{"formula": "Hf(NMe2)4 adsorbed on bare β-Ga2O3(010)", "case": "coverage 0.73 per nm², intact", "xc": "r2SCAN+rVV10", "remark": "partly dissociated, with a bond stretched by over 18%; the surface is metastable, as it has a lower form; a bond of the surface opens", "shortest bond from adsorbate Hf to surface O [Å]": 2.05, "shortest bond from adsorbate N to surface Ga [Å]": 1.94, "largest change in Hf-N bond length on adsorption [Å]": 0.488, "largest change in C-N bond length on adsorption [Å]": 0.051, "largest change in C-H bond length on adsorption [Å]": -0.018}
{"formula": "amorphous ZrSiO4", "case": "reaction Zr-O + H2O → Zr-OH + H-O of one molecule with one Zr-O bond, at one 2.23 Å bond picked as typical, with the attacked Zr bonded to 7 O, and the leaving O to 4 Zr at angles of 97°, 109° and 140° to the bond", "xc": "r2SCAN+rVV10", "remark": "this method missed its lab check on reaction energies; a learned potential made the glass; other bonds change too; the search is unsure in glasses with a metal; the attacked bond doesn't fully break", "free energy of reaction (each gas at 1 bar, 25 °C) [eV]": 1.33, "free energy of reaction (each gas at 1 bar, 400 °C) [eV]": 2.00, "free energy of reaction (each gas at 1 bar, 900 °C) [eV]": 2.88}
{"formula": "atomic H adlayer on Si-terminated HfSi(210) (b < c < a)", "case": "periodic surface cell of 1.07 square nanometres", "xc": "rev-vdW-DF2", "work function (0.9 per nm²) [eV]": 4.39, "mean Bader charge per adsorbate (0.9 per nm²) [e]": -0.54, "work function (3.7 per nm²) [eV]": 4.44, "mean Bader charge per adsorbate (3.7 per nm²) [e]": -0.51, "work function (5.6 per nm²) [eV]": 4.45, "mean Bader charge per adsorbate (5.6 per nm²) [e]": -0.51}
{"formula": "product complex of the gas-phase ligand exchange GeCl4 + Al(N(CH3)2)3 → GeCl3N(CH3)2 + Al(N(CH3)2)2Cl", "case": "multiplicity = 1", "xc": "ωB97X-D3(BJ)", "entropy at 298 K and 1 bar relative to the separated reactants [J/(mol K)]": -201.6, "Ge-N distance (additional bond between the two reactants) [Å]": 2.03, "Ge-N Mayer bond order (additional bond between the two reactants)": 0.65, "total Hirshfeld charge on the first reactant's atoms [e]": -0.27}
{"formula": "SiO2 on unstrained Si0.5Ge0.5(001)", "case": "O atom (bonded to 2 Si at 1.62 to 1.63 Å with an angle of 137°; 5.7 Å into the amorphous SiO2 from the interface) in a stack", "xc": "HSE06 ΔSCF", "remark": "atoms' shifts narrowly missed their lab check; one small model of the interface; the alloy is an ordered stand-in", "core-level O 1s binding-energy shift (relative to the mean line inside the amorphous SiO2) [eV]": -0.01}
{"formula": "SiF3CH3 adsorbed at the Si-terminated (011) face of MnP-structured RhSi, with axes b < a < c", "xc": "detailed balance with unit sticking on rev-vdW-DF2", "remark": "this method missed its lab check on binding energies", "log10 of the desorption rate constant in s⁻¹ (200 °C)": 12.5, "log10 of the desorption rate constant in s⁻¹ (300 °C)": 12.9, "log10 of the desorption rate constant in s⁻¹ (400 °C)": 13.2}
{"formula": "splitting of adsorbed TaF2 into adsorbed TaF and one fluorine adatom on the nitrogen-terminated (10-11) plane of epsilon-phase TaN", "xc": "RPBE//rev-vdW-DF2", "activation barrier from the adsorbed reactant [eV]": 0.59}
{"formula": "polar orthorhombic Hf0.5Zr0.5O2 (space group Pca2_1) with 3.12% of the cations replaced by Y and 3.12% by Ta", "case": "fully relaxed, one Hf15Zr15YTaO64 special quasirandom structure (SQS), single-domain, x_1 along the long axis and x_3 along P, with P referenced to fluorite", "xc": "r2SCAN meta-GGA", "remark": "not checked against measurements", "piezoelectric constant e33 [C/m²]": -1.42, "piezoelectric constant e31 [C/m²]": -2.03, "piezoelectric constant e32 [C/m²]": -1.68, "piezoelectric constant e15 [C/m²]": -0.32, "piezoelectric constant e24 [C/m²]": 0.68}
{"formula": "a free-standing (001) film of 6 cation layers cut from polar orthorhombic (Pca21) Hf0.5Zr0.5O2", "case": "polar axis c, Hf and Zr in alternate planes, with 1 H2O taken up on each face and 1 × (H⁺ taken off on the positive face and H⁺ added on the negative face) per 26 Å² cell", "xc": "LDA on r2SCAN+rVV10 geometries", "remark": "not checked against measurements", "surface energy (mean of both faces, relative to the crystal and free H2O at 0 K) [J/m2]": 0.63, "energy relative to the bulk monoclinic (P21/c) phase and free H2O at 0 K [meV per cation]": 218.2, "energy of the crystal that it was cut from relative to the bulk monoclinic (P21/c) phase [meV per cation]": 43.9}
{"formula": "B-doped wurtzite Al0.67Sc0.33N with B on 16.7% of cation sites", "case": "(0001) monodomain film, in-plane biaxial strain +2%, a single quasi-random Al24Sc16B8N48 configuration", "xc": "r2SCAN+rVV10", "remark": "not checked against measurements", "piezoelectric constant e33 [C/m²]": 2.92, "piezoelectric constant e31 [C/m²]": -0.48, "piezoelectric constant e15 [C/m²]": -0.20, "piezoelectric constant e31,f of a clamped film [C/m²]": -2.49}
{"formula": "hydroxylated (101) face of α-cristobalite SiO2 with 4.9 OH nm⁻² present as single silanols", "case": "band of the O-H stretch of OH bonded to Hf (the 2nd highest in wavenumber of 3 such; one mode per cell) at the reacting site before the step Hf-O-H* + SiCl4 → Hf-O-SiCl3* + HCl (earlier: HfCl4 binds at O-H and loses Cl as HCl, then H2O replaces the grafted group's Cl with OH, releasing HCl (three times)), slab model with a cell area of 1.6 nm²", "xc": "DFT (PBEsol)", "remark": "not checked against measurements", "infrared intensity (per cell, field normal to the surface) [km/mol]": 0.8}
{"formula": "Ca/Hf co-substituted wurtzite GaN with cation-site fractions of 8.33% Ca and 8.33% Hf", "case": "cell and ions relaxed to zero stress, single Ga40Ca4Hf4N48 SQS cell", "xc": "r2SCAN meta-GGA", "remark": "not checked against measurements", "lattice constant a [Å]": 3.270, "lattice constant c [Å]": 5.236}
{"formula": "bare ruthenium(0001)", "case": "methoxo(methyl)bis(methylcyclopentadienyl)hafnium adsorbed on a full inhibitor layer of butylphosphonic acid (bound by BuPO3H2 → PC4H10O3* + ½ H2; 5.7 per nm²), less one molecule per cell,, 1.57 nm² slab cell, gas phase at 10 Pa", "xc": "transition-state theory on r2SCAN+rVV10", "remark": "not checked against measurements; the reference layer relaxed to a lower form; with estimated vibrations", "log10 of the equilibrium fractional coverage by the intact molecule, ignoring reactions (250 °C)": -8.6}
{"formula": "electron-impact dissociative attachment of GeCl(NH2)3 gas forming Ge(NH2)3 and Cl⁻", "xc": "CCSD(T)//ωB97X-D3(BJ)", "remark": "not checked against measurements", "thermochemical threshold energy at 0 K [eV]": 0.77}
{"formula": "gas-phase dissociative ionization e⁻ + Al(iPr)Cl2 → Al(iPr)Cl⁺ + Cl + 2 e⁻", "xc": "B2GP-PLYP-D3(BJ)//ωB97X-D3(BJ)", "remark": "not checked against measurements", "thermochemical threshold energy at 0 K [eV]": 11.73}
{"formula": "the reaction Rh(cyclo[CH2CHCHCHCHCH])(EtCp)* → Rh(EtCp)* + cyclo[CH2CHCHCHCHCH]* on Rh(211)", "xc": "r2SCAN+rVV10//rev-vdW-DF2", "remark": "this method puts whole depositions too far uphill; a bond is so stretched that an adsorbate may be little more than its pieces; the slab's lower magnetic state isn't used", "reaction energy (each species adsorbed separately) [eV]": -0.40}